First-principles data

With binary-encounter-Bethe (BEB) theory on G0W0 levels//ωB97X-D3(BJ), we obtain for gaseous MeOH (name: methanol) (remark: not checked against measurements) a total electron-impact ionization cross section at 100 eV of 5.10 Å², a total electron-impact ionization cross section at 200 eV of 4.22 Å², a total electron-impact ionization cross section at 500 eV of 2.56 Å² and a total electron-impact ionization cross section at 1000 eV of 1.57 Å².

With binary-encounter-Bethe (BEB) theory on G0W0 levels//ωB97X-D3(BJ), we obtain for gaseous AlH2(OtBu) (name: (tert-butoxo)dihydridoaluminium) (remark: not checked against measurements) a total electron-impact ionization cross section at 100 eV of 16.4 Å², a total electron-impact ionization cross section at 200 eV of 12.9 Å², a total electron-impact ionization cross section at 500 eV of 7.54 Å² and a total electron-impact ionization cross section at 1000 eV of 4.56 Å².

With binary-encounter-Bethe (BEB) theory on G0W0 levels//ωB97X-D3(BJ), we obtain for gaseous SiF3(NHMe) (name: trifluoro(methylamino)silane) (remark: not checked against measurements) a total electron-impact ionization cross section at 100 eV of 10.6 Å², a total electron-impact ionization cross section at 200 eV of 9.25 Å², a total electron-impact ionization cross section at 500 eV of 5.86 Å² and a total electron-impact ionization cross section at 1000 eV of 3.66 Å².

Calculations on gaseous GeOBr2 (name: dibromooxogermanium) with binary-encounter-Bethe (BEB) theory on G0W0 levels//ωB97X-D3(BJ) (remark: not checked against measurements) yield a total electron-impact ionization cross section at 100 eV of 12.0 Å², a total electron-impact ionization cross section at 200 eV of 9.24 Å², a total electron-impact ionization cross section at 500 eV of 5.30 Å² and a total electron-impact ionization cross section at 1000 eV of 3.18 Å².

Calculations on gaseous SiH3(OMe) (name: methoxysilane) with binary-encounter-Bethe (BEB) theory on G0W0 levels//ωB97X-D3(BJ) (remark: not checked against measurements) yield a total electron-impact ionization cross section at 100 eV of 8.62 Å², a total electron-impact ionization cross section at 200 eV of 6.85 Å², a total electron-impact ionization cross section at 500 eV of 4.01 Å² and a total electron-impact ionization cross section at 1000 eV of 2.43 Å².

With binary-encounter-Bethe (BEB) theory on G0W0 levels//ωB97X-D3(BJ), we obtain for gaseous SbCl2(OtBu) (name: (tert-butoxo)dichloroantimony) (remark: not checked against measurements) a total electron-impact ionization cross section at 100 eV of 23.4 Å², a total electron-impact ionization cross section at 200 eV of 18.3 Å², a total electron-impact ionization cross section at 500 eV of 10.6 Å² and a total electron-impact ionization cross section at 1000 eV of 6.37 Å².